{"formula": "La6Au2N", "sg": "P21/c", "xc": "DFT (r2SCAN)", "average volume per atom [Å³ per atom]": 29.8}